Computed values

formula	symmetry	case	method	remark	result
B4S7Sn(210) surface	Pmn21, orthorhombic	terminated by S over BS and S	DFT-r2SCAN	-	lowest empty surface level below the bottom of the conduction band 0.65 eV; azimuthally averaged tensile surface stress -0.2 N/m
SrV4O9	P4/n	(100) surface, ending in O over VO	r2SCAN+U	-	surface formation energy 0.97 J m⁻²
Ge3Ru2	Pbcn, orthorhombic	Ge vacancy (V_Ge), Wyckoff 8d, x = 0.17, y = 0.07, z = 0.59, optimal growth conditions for forming this defect	r2SCAN with HSE06 band edges	further charges may be stable	defect formation enthalpy with the Fermi energy at midgap 0.97 eV
wurtzite AlSb	-	self-localized hole	r2SCAN+rVV10	no self-trapped carrier was found	energy gain upon self-trapping 0.00 eV